CH₃CH(CH₃)OH* dissociation to CH₃CH(CH₂)OH* and H* on Ru(0001) with 1.9 preadsorbed methylcyclopentadienyl groups per nm², A = 1.59 nm²; optB88-vdW//rev-vdW-DF2 (remark: the same calculation in rev-vdW-DF2 missed its lab check on clean surfaces' barriers; the clean surface's cell may differ in width); transition-state destabilization relative to the clean surface, both energies referenced to the gas (positive = less stable) 0.22 eV
reaction Ni(CH2CHCH2)2* → Ni(CH2CHCH2)(CH2CHCH)* + H* on Ni-terminated δ-Ni2Si(100) (axes b < a < c) precovered with 7.6 H per nm², A = 1.05 nm²; optB88-vdW//rev-vdW-DF2 (remark: the same calculation in rev-vdW-DF2 missed its lab check on clean surfaces' barriers; the layer rearranges into a higher form than its reference, and a lower one may exist; it binds differently on the clean surface); transition-state destabilization relative to the clean surface, both energies referenced to the gas (positive = less stable) 0.66 eV
the reaction MoOF4* → MoF4* + O* on Mo(110) precovered with 14.3 Zn per nm², 1.12 nm² cell; rev-vdW-DF2 (remark: this method missed its lab check on clean surfaces' barriers; DFT didn't follow the whole path; it binds differently on the clean surface); transition-state destabilization relative to the clean surface, both energies referenced to the gas (positive = less stable) 3.97 eV
reaction SiH3N(CH3)2* → N(CH3)2* + SiH3* on Si-terminated IrSi(011) (axes b < a < c) precovered with 3.8 N(CH3)2 per nm², A = 1.57 nm²; RPBE//rev-vdW-DF2 (remark: the layer rearranges into a higher form than its reference, and a lower one may exist; only an estimate, as no saddle converged; the clean surface's value is doubtful); transition-state destabilization relative to the clean surface, both energies referenced to the gas (positive = less stable) 2.04 eV
reaction Rh(CH2CHCH2)(CO)2* → Rh(CH2CHCH2)(CO)* + CO* on Si-terminated MnP-type RhSi(011) (axes b < a < c) precovered with 7.6 CH3 per nm², A = 1.58 nm²; RPBE//rev-vdW-DF2 (remark: the barrier may be far too high, as the path may not begin at the reactant's lowest pose; the layer rearranges into a higher form than its reference, and a lower one may exist; the search may have missed a lower arrangement of the layer; the clean surface's value is doubtful); transition-state destabilization relative to the clean surface, both energies referenced to the gas (positive = less stable) 3.94 eV
reaction Ir(CH₂CHCH₂)₃* + O* → Ir(CH₂CHCH₂)₂(CH₂CCH₂)* + OH* on Ir(111) precovered with 5.0 O per nm², A = 1.61 nm²; rev-vdW-DF2 (remark: this method missed its lab check on clean surfaces' barriers; the clean surface's cell may differ in width); transition-state destabilization relative to the clean surface, both energies referenced to the gas (positive = less stable) 0.10 eV
the reaction HCHO* → CH2* + O* on Rh(111) precovered with 1.9 (MeCp) per nm², 1.57 nm² cell; rev-vdW-DF2 (remark: this method missed its lab check on clean surfaces' barriers; the clean surface's cell may differ in width); transition-state destabilization relative to the clean surface, both energies referenced to the gas (positive = less stable) -0.01 eV
H loss from Si₂H₆* to give SiH₃SiH₂* and H* on the Si-terminated (111) facet of NiSi₂ already carrying 9.5 Cl adatoms per nm², A = 1.15 nm²; r2SCAN+rVV10//rev-vdW-DF2 (remark: the same calculation in rev-vdW-DF2 missed its lab check on clean surfaces' barriers; the surface itself rearranges; the layer rearranges into a higher form than its reference, and a lower one may exist; it binds differently on the clean surface); transition-state destabilization relative to the clean surface, both energies referenced to the gas (positive = less stable) 1.16 eV
the reaction AlCl3* → AlCl2* + Cl* on Al/Ni-terminated NiAl(110) precovered with 1.2 iPr-dad per nm², 1.64 nm² cell, iPr-dad: 1,4-diisopropyl-1,4-diazabutadiene; optB88-vdW//rev-vdW-DF2 (remark: the same calculation in rev-vdW-DF2 missed its lab check on clean surfaces' barriers; the clean surface's cell may differ in width); transition-state destabilization relative to the clean surface, both energies referenced to the gas (positive = less stable) -0.55 eV
reaction AlH3(N(CH3)3)* → AlH2(N(CH3)3)* + H* on Al-terminated RuAl(100) precovered with 2.5 Me-amd per nm², 1.61 nm² cell, Me-amd: N,N'-dimethylacetamidinate; rev-vdW-DF2 (remark: this method missed its lab check on clean surfaces' barriers; the clean surface's cell may differ in width); transition-state destabilization relative to the clean surface, both energies referenced to the gas (positive = less stable) 0.43 eV
the reaction CCHCHCHC* → CHCHCHC* + C* on Ru/Si-terminated CsCl-type RuSi(110) precovered with 14.4 Si per nm², 0.97 nm² cell; r2SCAN+rVV10//rev-vdW-DF2 (remark: the same calculation in rev-vdW-DF2 missed its lab check on clean surfaces' barriers; the barrier may be too high, as the path starts above the reactants' lowest state; the surface itself rearranges; the layer rearranges into a higher form than its reference, and a lower one may exist); transition-state destabilization relative to the clean surface, both energies referenced to the gas (positive = less stable) -0.96 eV
surface Al(CH₃)₃ splitting into Al(CH₃)₂ and CH₃, all adsorbed, on Al/Sc-terminated Al₃Sc(111) precovered with 5.2 I per nm², A = 1.16 nm²; rev-vdW-DF2 (remark: this method missed its lab check on clean surfaces' barriers; the layer rearranges into a higher form than its reference, and a lower one may exist; it binds differently on the clean surface); transition-state destabilization relative to the clean surface, both energies referenced to the gas (positive = less stable) 0.78 eV
SiHCl₃* → SiHCl₂* + Cl*, Ni/Si-terminated NiSi(111), 1.3 iPr-amd nm⁻² precoverage, 1.54 nm² cell, iPr-amd: N,N'-diisopropylacetamidinate; r2SCAN+rVV10//rev-vdW-DF2 (remark: the same calculation in rev-vdW-DF2 missed its lab check on clean surfaces' barriers; a lower path, on which other bonds change too, may exist; the clean surface was searched harder than the layer; the clean surface's cell may differ in width); transition-state destabilization relative to the clean surface, both energies referenced to the gas (positive = less stable) 0.57 eV
reaction Si2H6* → 2 SiH3* on Co/Si-terminated CoSi(100) precovered with 3.2 Me-amd per nm², 1.56 nm² cell, Me-amd: N,N'-dimethylacetamidinate; optB88-vdW//rev-vdW-DF2 (remark: the same calculation in rev-vdW-DF2 missed its lab check on clean surfaces' barriers; the layer has a lower arrangement that the search missed; the saddle has no imaginary mode on a rigid slab; the clean surface's cell may differ in width); transition-state destabilization relative to the clean surface, both energies referenced to the gas (positive = less stable) 1.05 eV
Co(CH₂CHCH₂)(CO)₃* → Co(CH₂CHCH₂)(CO)₂* + CO* on H-precovered, Si-terminated CoSi₂(111) (8.1 H/nm²), A = 1.49 nm²; r2SCAN+rVV10//rev-vdW-DF2 (remark: the same calculation in rev-vdW-DF2 missed its lab check on clean surfaces' barriers; the layer has a lower arrangement that the search missed; it binds differently on the clean surface); transition-state destabilization relative to the clean surface, both energies referenced to the gas (positive = less stable) -0.42 eV
H₂* + Cl* → HCl* + H* on Al/Ir-terminated IrAl(110) with a Cl precoverage of 7.8 per nm², A = 1.02 nm²; optB88-vdW//rev-vdW-DF2 (remark: the same calculation in rev-vdW-DF2 missed its lab check on clean surfaces' barriers; the layer rearranges into a higher form than its reference, and a lower one may exist; the clean surface's value is doubtful; it binds differently on the clean surface); transition-state destabilization relative to the clean surface, both energies referenced to the gas (positive = less stable) 0.80 eV
SiH₂I₂* → SiH₂I* + I* step on Si-terminated t-WSi₂(112) at a CH₃ precoverage of 4.8 nm⁻², A = 1.24 nm²; RPBE//rev-vdW-DF2 (remark: the barrier may be too high, as the path starts above the reactants' lowest state; the surface itself rearranges; the layer rearranges into a higher form than its reference, and a lower one may exist; it binds differently on the clean surface); transition-state destabilization relative to the clean surface, both energies referenced to the gas (positive = less stable) 1.91 eV
reaction AlI3* → AlI2* + I* on Al-terminated θ-CuAl2(001) precovered with 15.7 Al per nm², A = 1.46 nm²; r2SCAN+rVV10//rev-vdW-DF2 (remark: the same calculation in rev-vdW-DF2 missed its lab check on clean surfaces' barriers; the clean surface's value is doubtful); transition-state destabilization relative to the clean surface, both energies referenced to the gas (positive = less stable) 0.00 eV
the reaction Si2Cl6* → SiCl2SiCl3* + Cl* on Si-terminated NbSi2(10-12) precovered with 3.3 N(CH3)2 per nm², 1.53 nm² cell; optB88-vdW//rev-vdW-DF2 (remark: the same calculation in rev-vdW-DF2 missed its lab check on clean surfaces' barriers; the layer rearranges into a higher form than its reference, and a lower one may exist; the search may have missed a lower arrangement of the layer; getting through the layer probably has a higher barrier; it binds differently on the clean surface); transition-state destabilization relative to the clean surface, both energies referenced to the gas (positive = less stable) -0.39 eV
H elimination from adsorbed SiH₃CH₃ to adsorbed SiH₂CH₃ on Si-terminated PtSi(011) (lattice axes b < a < c) carrying 15.8 preadsorbed Si/nm², A = 1.58 nm²; RPBE//rev-vdW-DF2 (remark: the surface itself rearranges; the search may have missed a lower arrangement of the layer; it binds differently on the clean surface); transition-state destabilization relative to the clean surface, both energies referenced to the gas (positive = less stable) 0.45 eV
cleavage of Si₂Cl₆* to 2 SiCl₃* on Si-terminated C54-TiSi₂(111) at 3.7 CH₃CH(CH₃)O nm⁻² precoverage, A = 1.36 nm²; r2SCAN+rVV10//rev-vdW-DF2 (remark: the same calculation in rev-vdW-DF2 missed its lab check on clean surfaces' barriers; the barrier may be too high, as the path starts above the reactants' lowest state; the surface itself rearranges; the layer rearranges into a higher form than its reference, and a lower one may exist; only an estimate, as no saddle converged; the clean surface's value is doubtful); transition-state destabilization relative to the clean surface, both energies referenced to the gas (positive = less stable) 0.78 eV
SiH₃CH₃* → CH₃* + SiH₃* step on Si-terminated tetragonal-phase MoSi₂(112) at a CO pre-coverage of 9.7 nm⁻², A = 1.24 nm²; RPBE//rev-vdW-DF2 (remark: the layer has a lower arrangement that the search missed; the barrier may be too high, as the path starts above the reactants' lowest state; the surface itself rearranges; counts from the reactant's rearranged layer; the top may be too high, as its layer is in a higher form than the reactant's; may include a further rebuilding of the surface; the clean surface was searched harder than the layer; only an estimate, as no saddle converged); transition-state destabilization relative to the clean surface, both energies referenced to the gas (positive = less stable) 1.58 eV